* C14H20N2S2 (No. 14): r2SCAN+rVV10 shifted to the HSE06 gap photon energy at which the direct absorption coefficient reaches 1 μm⁻¹ 3.28 eV, theoretical onset energy in excess of the band gap Eg 0.01 eV, photon energy at which the direct absorption coefficient reaches 10 μm⁻¹ 3.34 eV, α_dir(589 nm) 0.00 per μm, maximum theoretical PV efficiency for a 0.5-micrometer-thick absorber (direct absorption only) 2.2 %
* C4H6N4O2 (No. 63): r2SCAN+rVV10 shifted to the HSE06 gap photon energy at which the direct absorption coefficient reaches 1 μm⁻¹ 6.60 eV, theoretical onset energy in excess of the band gap Eg 0.18 eV, photon energy at which the direct absorption coefficient reaches 10 μm⁻¹ 6.87 eV, α_dir(589 nm) 0.00 per μm, maximum theoretical PV efficiency for a 0.5-micrometer-thick absorber (direct absorption only) 0.0 %
* MgNiF6 (R-3m): r2SCAN+U+rVV10 shifted to the HSE06 gap photon energy at which the direct absorption coefficient reaches 1 μm⁻¹ 4.50 eV, theoretical onset energy in excess of the band gap Eg 0.24 eV, photon energy at which the direct absorption coefficient reaches 10 μm⁻¹ 4.62 eV, α_dir(589 nm) 0.00 per μm, maximum theoretical PV efficiency for a 0.5-micrometer-thick absorber (direct absorption only) 0.0 %
* C13H10NO2P (C2): r2SCAN+rVV10 shifted to the HSE06 gap photon energy at which the direct absorption coefficient reaches 1 μm⁻¹ 4.46 eV, theoretical onset energy in excess of the band gap Eg 0.08 eV, photon energy at which the direct absorption coefficient reaches 10 μm⁻¹ 4.84 eV, α_dir(589 nm) 0.00 per μm, maximum theoretical PV efficiency for a 0.5-micrometer-thick absorber (direct absorption only) 0.0 %
* BiNb3O9 (P21/m): r2SCAN shifted to the HSE06 gap photon energy at which the direct absorption coefficient reaches 1 μm⁻¹ 3.60 eV, theoretical onset energy in excess of the band gap Eg 0.17 eV, photon energy at which the direct absorption coefficient reaches 10 μm⁻¹ 4.05 eV, α_dir(589 nm) 0.00 per μm, maximum theoretical PV efficiency for a 0.5-micrometer-thick absorber (direct absorption only) 0.9 %
* PuScO5 (No. 15): r2SCAN shifted to the HSE06 gap photon energy at which the direct absorption coefficient reaches 1 μm⁻¹ 2.97 eV, theoretical onset energy in excess of the band gap Eg 0.09 eV, photon energy at which the direct absorption coefficient reaches 10 μm⁻¹ 3.16 eV, α_dir(589 nm) 0.00 per μm, maximum theoretical PV efficiency for a 0.5-micrometer-thick absorber (direct absorption only) 4.8 %
* Mn4HgCl8 (No. 12): r2SCAN+U shifted to the HSE06 gap photon energy at which the direct absorption coefficient reaches 1 μm⁻¹ 3.10 eV, theoretical onset energy in excess of the band gap Eg 0.26 eV, photon energy at which the direct absorption coefficient reaches 10 μm⁻¹ 4.16 eV, α_dir(589 nm) 0.00 per μm, maximum theoretical PV efficiency for a 0.5-micrometer-thick absorber (direct absorption only) 2.0 %
* C6H5NO4S (No. 14): r2SCAN+rVV10 shifted to the HSE06 gap photon energy at which the direct absorption coefficient reaches 1 μm⁻¹ 3.33 eV, theoretical onset energy in excess of the band gap Eg 0.00 eV, photon energy at which the direct absorption coefficient reaches 10 μm⁻¹ 3.46 eV, α_dir(589 nm) 0.00 per μm, maximum theoretical PV efficiency for a 0.5-micrometer-thick absorber (direct absorption only) 2.1 %
* C6H7N2NaO6 (No. 2): r2SCAN+rVV10 shifted to the HSE06 gap photon energy at which the direct absorption coefficient reaches 1 μm⁻¹ 4.35 eV, theoretical onset energy in excess of the band gap Eg 0.00 eV, photon energy at which the direct absorption coefficient reaches 10 μm⁻¹ 5.12 eV, α_dir(589 nm) 0.00 per μm, maximum theoretical PV efficiency for a 0.5-micrometer-thick absorber (direct absorption only) 0.0 %
* Ba2Ta2TeO10 (Pbca): r2SCAN shifted to the HSE06 gap photon energy at which the direct absorption coefficient reaches 1 μm⁻¹ 5.35 eV, theoretical onset energy in excess of the band gap Eg 0.32 eV, photon energy at which the direct absorption coefficient reaches 10 μm⁻¹ 5.64 eV, α_dir(589 nm) 0.00 per μm, maximum theoretical PV efficiency for a 0.5-micrometer-thick absorber (direct absorption only) 0.0 %
* AcNaSe2 (No. 166): r2SCAN+rVV10 shifted to the HSE06 gap photon energy at which the direct absorption coefficient reaches 1 μm⁻¹ 3.55 eV, theoretical onset energy in excess of the band gap Eg 0.49 eV, photon energy at which the direct absorption coefficient reaches 10 μm⁻¹ 3.68 eV, α_dir(589 nm) 0.00 per μm, maximum theoretical PV efficiency for a 0.5-micrometer-thick absorber (direct absorption only) 0.9 %
* K3SbBr6 (No. 14): r2SCAN+rVV10 shifted to the HSE06 gap photon energy at which the direct absorption coefficient reaches 1 μm⁻¹ 3.87 eV, theoretical onset energy in excess of the band gap Eg 0.07 eV, photon energy at which the direct absorption coefficient reaches 10 μm⁻¹ 3.95 eV, α_dir(589 nm) 0.00 per μm, maximum theoretical PV efficiency for a 0.5-micrometer-thick absorber (direct absorption only) 0.1 %
* K2MgB4N4H20 (I41/a): r2SCAN shifted to the HSE06 gap photon energy at which the direct absorption coefficient reaches 1 μm⁻¹ 6.61 eV, theoretical onset energy in excess of the band gap Eg 0.29 eV, photon energy at which the direct absorption coefficient reaches 10 μm⁻¹ 7.44 eV, α_dir(589 nm) 0.00 per μm, maximum theoretical PV efficiency for a 0.5-micrometer-thick absorber (direct absorption only) 0.0 %
* YRaF5 (No. 15): r2SCAN shifted to the HSE06 gap photon energy at which the direct absorption coefficient reaches 1 μm⁻¹ 9.26 eV, theoretical onset energy in excess of the band gap Eg 0.11 eV, photon energy at which the direct absorption coefficient reaches 10 μm⁻¹ 10.04 eV, α_dir(589 nm) 0.00 per μm, maximum theoretical PV efficiency for a 0.5-micrometer-thick absorber (direct absorption only) 0.0 %
* Cs2CuC2O6 (No. 12): r2SCAN shifted to the HSE06 gap photon energy at which the direct absorption coefficient reaches 1 μm⁻¹ 3.81 eV, theoretical onset energy in excess of the band gap Eg 0.08 eV, photon energy at which the direct absorption coefficient reaches 10 μm⁻¹ 3.81 eV, α_dir(589 nm) 0.00 per μm, maximum theoretical PV efficiency for a 0.5-micrometer-thick absorber (direct absorption only) 0.2 %
* C8H18Cl3O5Pr (No. 2): r2SCAN+rVV10 shifted to the HSE06 gap (remark: 4f levels left out) photon energy at which the direct absorption coefficient reaches 1 μm⁻¹ 6.65 eV, theoretical onset energy in excess of the band gap Eg 0.11 eV, photon energy at which the direct absorption coefficient reaches 10 μm⁻¹ 7.04 eV, α_dir(589 nm) 0.00 per μm, maximum theoretical PV efficiency for a 0.5-micrometer-thick absorber (direct absorption only) 0.0 %
* sodium tetrabromoaluminate (No. 62): r2SCAN+rVV10 shifted to the HSE06 gap photon energy at which the direct absorption coefficient reaches 1 μm⁻¹ 5.73 eV, theoretical onset energy in excess of the band gap Eg 0.22 eV, photon energy at which the direct absorption coefficient reaches 10 μm⁻¹ 6.54 eV, α_dir(589 nm) 0.00 per μm, maximum theoretical PV efficiency for a 0.5-micrometer-thick absorber (direct absorption only) 0.0 %
* CmSbBr6 (C2): r2SCAN+rVV10 shifted to the HSE06 gap photon energy at which the direct absorption coefficient reaches 1 μm⁻¹ 3.90 eV, theoretical onset energy in excess of the band gap Eg 0.23 eV, photon energy at which the direct absorption coefficient reaches 10 μm⁻¹ 4.24 eV, α_dir(589 nm) 0.00 per μm, maximum theoretical PV efficiency for a 0.5-micrometer-thick absorber (direct absorption only) 0.1 %
* ZrSrLi2O4 (No. 121): r2SCAN shifted to the HSE06 gap photon energy at which the direct absorption coefficient reaches 1 μm⁻¹ 6.69 eV, theoretical onset energy in excess of the band gap Eg 0.65 eV, photon energy at which the direct absorption coefficient reaches 10 μm⁻¹ 7.03 eV, α_dir(589 nm) 0.00 per μm, maximum theoretical PV efficiency for a 0.5-micrometer-thick absorber (direct absorption only) 0.0 %
* lithium hexafluorohafnate (No. 162): r2SCAN shifted to the HSE06 gap photon energy at which the direct absorption coefficient reaches 1 μm⁻¹ 10.03 eV, theoretical onset energy in excess of the band gap Eg 0.12 eV, photon energy at which the direct absorption coefficient reaches 10 μm⁻¹ 10.12 eV, α_dir(589 nm) 0.00 per μm, maximum theoretical PV efficiency for a 0.5-micrometer-thick absorber (direct absorption only) 0.0 %
* C8H22CeCl3O3 (P-1): r2SCAN+rVV10 shifted to the HSE06 gap photon energy at which the direct absorption coefficient reaches 1 μm⁻¹ 6.86 eV, theoretical onset energy in excess of the band gap Eg 2.22 eV, photon energy at which the direct absorption coefficient reaches 10 μm⁻¹ 8.38 eV, α_dir(589 nm) 0.00 per μm, maximum theoretical PV efficiency for a 0.5-micrometer-thick absorber (direct absorption only) 0.0 %
* CaRb6I8 (No. 148): r2SCAN shifted to the HSE06 gap with spin–orbit coupling photon energy at which the direct absorption coefficient reaches 1 μm⁻¹ 4.54 eV, theoretical onset energy in excess of the band gap Eg 0.10 eV, photon energy at which the direct absorption coefficient reaches 10 μm⁻¹ 5.10 eV, α_dir(589 nm) 0.00 per μm, maximum theoretical PV efficiency for a 0.5-micrometer-thick absorber (direct absorption only) 0.0 %
* phosphorus oxynitride (No. 9): r2SCAN shifted to the HSE06 gap photon energy at which the direct absorption coefficient reaches 1 μm⁻¹ 7.28 eV, theoretical onset energy in excess of the band gap Eg 0.57 eV, photon energy at which the direct absorption coefficient reaches 10 μm⁻¹ 7.38 eV, α_dir(589 nm) 0.00 per μm, maximum theoretical PV efficiency for a 0.5-micrometer-thick absorber (direct absorption only) 0.0 %
* CsCuMgS2 (Cmme): r2SCAN+rVV10 shifted to the HSE06 gap photon energy at which the direct absorption coefficient reaches 1 μm⁻¹ 3.56 eV, theoretical onset energy in excess of the band gap Eg 0.28 eV, photon energy at which the direct absorption coefficient reaches 10 μm⁻¹ 4.38 eV, α_dir(589 nm) 0.00 per μm, maximum theoretical PV efficiency for a 0.5-micrometer-thick absorber (direct absorption only) 1.3 %
* Bi3O4F (C2): r2SCAN shifted to the HSE06 gap photon energy at which the direct absorption coefficient reaches 1 μm⁻¹ 3.66 eV, theoretical onset energy in excess of the band gap Eg 0.07 eV, photon energy at which the direct absorption coefficient reaches 10 μm⁻¹ 4.43 eV, α_dir(589 nm) 0.00 per μm, maximum theoretical PV efficiency for a 0.5-micrometer-thick absorber (direct absorption only) 0.6 %
* AlGaP2S8 (No. 16): r2SCAN+rVV10 shifted to the HSE06 gap photon energy at which the direct absorption coefficient reaches 1 μm⁻¹ 3.92 eV, theoretical onset energy in excess of the band gap Eg 0.21 eV, photon energy at which the direct absorption coefficient reaches 10 μm⁻¹ 4.55 eV, α_dir(589 nm) 0.00 per μm, maximum theoretical PV efficiency for a 0.5-micrometer-thick absorber (direct absorption only) 0.1 %
* C7H10F6O4 (No. 15): r2SCAN+rVV10 shifted to the HSE06 gap photon energy at which the direct absorption coefficient reaches 1 μm⁻¹ 8.38 eV, theoretical onset energy in excess of the band gap Eg 0.26 eV, photon energy at which the direct absorption coefficient reaches 10 μm⁻¹ 9.49 eV, α_dir(589 nm) 0.00 per μm, maximum theoretical PV efficiency for a 0.5-micrometer-thick absorber (direct absorption only) 0.0 %
* Sr2H3I (P-3m1): r2SCAN shifted to the HSE06 gap photon energy at which the direct absorption coefficient reaches 1 μm⁻¹ 3.59 eV, theoretical onset energy in excess of the band gap Eg 0.60 eV, photon energy at which the direct absorption coefficient reaches 10 μm⁻¹ 3.88 eV, α_dir(589 nm) 0.00 per μm, maximum theoretical PV efficiency for a 0.5-micrometer-thick absorber (direct absorption only) 0.7 %
* zinc phosphorus trisulfide (No. 148): r2SCAN+rVV10 shifted to the HSE06 gap photon energy at which the direct absorption coefficient reaches 1 μm⁻¹ 3.68 eV, theoretical onset energy in excess of the band gap Eg 0.45 eV, photon energy at which the direct absorption coefficient reaches 10 μm⁻¹ 4.29 eV, α_dir(589 nm) 0.00 per μm, maximum theoretical PV efficiency for a 0.5-micrometer-thick absorber (direct absorption only) 0.6 %
* C12H23Al2NO (No. 2): r2SCAN+rVV10 shifted to the HSE06 gap photon energy at which the direct absorption coefficient reaches 1 μm⁻¹ 5.05 eV, theoretical onset energy in excess of the band gap Eg 0.01 eV, photon energy at which the direct absorption coefficient reaches 10 μm⁻¹ 5.09 eV, α_dir(589 nm) 0.00 per μm, maximum theoretical PV efficiency for a 0.5-micrometer-thick absorber (direct absorption only) 0.0 %
* PbCs6Cl8 (No. 148): r2SCAN+rVV10 shifted to the HSE06 gap photon energy at which the direct absorption coefficient reaches 1 μm⁻¹ 5.45 eV, theoretical onset energy in excess of the band gap Eg 0.00 eV, photon energy at which the direct absorption coefficient reaches 10 μm⁻¹ 5.52 eV, α_dir(589 nm) 0.00 per μm, maximum theoretical PV efficiency for a 0.5-micrometer-thick absorber (direct absorption only) 0.0 %
* C11H18O4 (No. 4): r2SCAN+rVV10 shifted to the HSE06 gap photon energy at which the direct absorption coefficient reaches 1 μm⁻¹ 6.25 eV, theoretical onset energy in excess of the band gap Eg 0.08 eV, photon energy at which the direct absorption coefficient reaches 10 μm⁻¹ 6.55 eV, α_dir(589 nm) 0.00 per μm, maximum theoretical PV efficiency for a 0.5-micrometer-thick absorber (direct absorption only) 0.0 %